First-principles data

With PBE, we obtain for cubic MnZnCo4S8 (F-43m) a net moment of 0.36 μB per atom. Calculations on orthorhombic TaNb2 (Fmmm) (ε_biax = -0.8% in the (001) plane) with PET-MAD-S 1.6 (machine-learned potential) yield a volume of 18.2 Å³ per atom.